DFT results

an independent-particle absorption spectrum (r2SCAN, shifted to HSE06's gap) gives niobium oxydichloride (space group C2, monoclinic) (remark: by direct transitions alone, 0.20 eV above the indirect gap) an optical absorption edge taken at α = 1 μm⁻¹ of 2.01 eV.
r2SCAN with independent particles and HSE06's gap, where absorption reaches 1 per μm gives LiCuIn2O4 (space group P-3m1, trigonal) (remark: by direct transitions alone, 2.31 eV above the indirect gap) an optical absorption edge taken at α = 1 μm⁻¹ of 4.10 eV.
r2SCAN with independent particles and HSE06's gap, where absorption reaches 1 per μm predicts that Ba2SnP2F2 (space group P-4m2, tetragonal) (gap: HSE06, wavelength: 589, thickness: 500) has an optical absorption edge taken at α = 1 μm⁻¹ of 1.27 eV.
PBEsol with independent particles and HSE06's gap, where absorption reaches 1 per μm predicts that CaLuAgS3 (space group C2/m, monoclinic) (gap: HSE06, wavelength: 589, thickness: 500) (remark: by direct transitions alone, 0.81 eV above the indirect gap) has an optical absorption edge taken at α = 1 μm⁻¹ of 2.34 eV.
r2SCAN with independent particles and HSE06's gap, where absorption reaches 1 per μm predicts that orthorhombic calcium titanium oxide has an optical absorption edge taken at α = 1 μm⁻¹ of 3.97 eV.
r2SCAN+rVV10 with independent particles and HSE06's gap, where absorption reaches 1 per μm predicts that Sb2SiS4F4 (space group C2) (remark: by direct transitions alone, 0.81 eV above the indirect gap) has an optical absorption edge taken at α = 1 μm⁻¹ of 2.86 eV.
PBEsol with independent particles and HSE06's gap, where absorption reaches 1 per μm predicts that KAuPo (space group Pmma, orthorhombic) (gap: HSE06, wavelength: 589, thickness: 500) (remark: by direct transitions alone, 0.92 eV above the indirect gap) has an optical absorption edge taken at α = 1 μm⁻¹ of 2.63 eV.
r2SCAN+rVV10 with independent particles and HSE06's gap, where absorption reaches 1 per μm gives MgGe2As2S2 (space group P-3m1, trigonal) (gap: HSE06, wavelength: 589, thickness: 500) (remark: by direct transitions alone, 0.18 eV above the indirect gap) an optical absorption edge taken at α = 1 μm⁻¹ of 1.87 eV.